First-principles data

According to HSE06, CuMnPdO4 [Imma] has a sizes of the largest moments within atomic spheres (Mn) of 3.42 μB.
At the r²SCAN level, Ag6CuF8 [C2/m] shows a net moment of 0.07 μB/atom.
At the r²SCAN level, Pr2MgNi2 [P4/mbm] shows a resistivity times mean free path along worst axis of 22.2 ×10⁻¹⁶ Ω m².
According to r²SCAN, NdGeSi [Imma] has a field gradient Vzz (Ge) of -10.2 ×10²¹ V/m², a field gradient's asymmetry (Ge) of 0.49, a quadrupole coupling size (Ge) of 48.5 MHz, a highest NQR line (Ge) of 7.92 MHz, a field gradient Vzz (Si) of -2.36 ×10²¹ V/m² and a field gradient's asymmetry (Si) of 0.14.
According to r²SCAN, Zr2RuAl3 [R-3m] has an interband ε2 (3 eV) of 12 and an interband ε2 (5 eV) of 8.8.
At the r²SCAN level, TaV5S2 [Immm] shows a resistivity times mean free path along worst axis of 48.6 ×10⁻¹⁶ Ω m².
According to r²SCAN, Ca4Au5In [P4/mmm] has a plasma frequency of 5.42 eV, a rms Fermi velocity of 6.57 ×10⁵ m/s, a resistivity times mean free path of 12.3 ×10⁻¹⁶ Ω m², a lowest plasma frequency of 4.40 eV, a highest plasma frequency of 5.87 eV and a resistivity times mean free path along best axis of 11.1 ×10⁻¹⁶ Ω m².
At the HSE06 level, C9H13FN6O3 [P-1] shows a computed band gap of 4.05 eV.